First-principles data

compound	space group	system	theory	remark	formation enthalpy [eV]
ordered Ge0.2Si0.8	Cm, No. 8	neutral vacancy on the silicon sublattice (VSi) (site 2 of 5), 30-atom cell, Si-rich growth conditions	DFT-PBE	doubtful: it includes the strain energy of another functional's geometry	3.34
potassium bismuth disulfide	R-3m, No. 166	neutral vacancy on the bismuth sublattice (VBi), 28-atom supercell, elemental reference states	SevenNet-l3i5 (machine-learned potential)	-	3.18
InYN2	P4/mmm, No. 123	neutral indium on the yttrium site (InY), 32-atom supercell, elemental reference states	PET-OMAD-S (machine-learned potential)	-	3.77
2H-carborundum	P63mc, No. 186	neutral interstitial hydrogen atom (H_i), 48-atom cell, Si-rich growth conditions	revTPSS	doubtful: it includes the strain energy of another functional's geometry	2.73
HfMg2SiO6	R3, No. 146	neutral magnesium on the silicon site (MgSi), 40-atom supercell, elemental reference states	DFT-PBEsol	-	5.62
B2PSb	P3m1, No. 156	neutral interstitial phosphorus (P_i), 36-atom supercell, elemental reference states	MACE-MPA-0+D3(BJ) (machine-learned potential)	-	2.57
MoWTaP3	P3m1, No. 156	neutral tungsten on the tantalum site (WTa), 24-atom supercell, elemental reference states	WC	doubtful: it includes the strain energy of another functional's geometry	0.98
Ge5Si2C5	Pm, No. 6	neutral vacancy on the silicon sublattice (VSi) (3-fold site), 24-atom supercell, elemental reference states	DFT-PBEsol	doubtful	0.82
ordered ScIn0.5Ga0.5O3	R3, No. 146	neutral interstitial copper atom (Cu_i), 40-atom supercell, elemental reference states	DFT-PBEsol	-	4.37
VMo3S7Se	Cm, No. 8	neutral vacancy on the sulfur sublattice (v_S) (site 4 of 7), 24-atom supercell, elemental reference states	PBE+D3(BJ)	-	3.37
WMoGe2Si2	Cm	neutral Ge-on-Si antisite (next to 5 Ge, 2 Mo and 3 W), 36-atom cell, from the pure elements	PET-MAD-S 1.6 (machine-learned potential)	-	0.61
Sn6CuAu5	R-3, No. 148	neutral interstitial nitrogen atom (N_i), 24-atom supercell, elemental reference states	optB86b-vdW	doubtful: it includes the strain energy of another functional's geometry	1.68
WSiC2	P3m1, No. 156	neutral tungsten on the silicon site (WSi) (site 1 of 2), 32-atom supercell, elemental reference states	revTPSS	doubtful: it includes the strain energy of another functional's geometry	2.67
CuPt-ordered Ga2PAs	R3m	neutral P-on-As antisite, 28-atom cell, from the pure elements	DFT-r2SCAN	doubtful: it includes the strain energy of another functional's geometry	-0.06
ordered Cd0.6Zn0.4S0.8Se0.2	Cm, No. 8	neutral vacancy on the zinc sublattice (VZn) (next to 3 S and 1 Se), 30-atom supercell, elemental reference states	DFT-PBE	-	3.50
InTe	Fm-3m	neutral In interstitial, 32-atom cell, In-rich	AM05	doubtful: it includes the strain energy of another functional's geometry	2.17
GeSi4C	P3m1, No. 156	neutral vacancy on the silicon sublattice (VSi) (site 2 of 4), 24-atom supercell, elemental reference states	DFT-PBE	doubtful: it includes the strain energy of another functional's geometry	3.13
RuNi2AgAl4	P4/mmm	neutral Ni vacancy (site 1 of 2), 32-atom cell, from the pure elements	DFT-PBEsol	doubtful: it includes the strain energy of another functional's geometry	1.27
InSc2N3	P-3m1, No. 164	neutral vacancy on the nitrogen sublattice (VN) (next to 3 In and 3 Sc), 24-atom supercell, elemental reference states	PW91	doubtful: it includes the strain energy of another functional's geometry	2.17
ordered Sn0.5Ge0.5O	P4/nmm, No. 129	neutral vacancy on the germanium sublattice (VGe), 32-atom supercell, elemental reference states	r2SCAN+rVV10	-	0.84
Sc2InAlO6	R3	neutral Sc vacancy (site 1 of 2), 40-atom cell, from the pure elements	DFT (LDA)	doubtful: it includes the strain energy of another functional's geometry	13.85
ordered Hf0.5Ti0.5Si0.5Ge0.5	P1, No. 1	neutral vacancy on the hafnium sublattice (VHf) (next to 3 Ge and 4 Si), 32-atom supercell, elemental reference states	DFT-PBE	doubtful: it includes the strain energy of another functional's geometry	2.32
NiKPS4	P42/mnm, No. 136	neutral vacancy on the nickel sublattice (VNi) (site 2 of 2), 28-atom supercell, elemental reference states	DFT-r2SCAN	-	2.33
Mg2Sr	P63/mmc, No. 194	neutral vacancy on the strontium sublattice (VSr), 36-atom cell, Mg-rich growth conditions	DFT-r2SCAN	-	1.29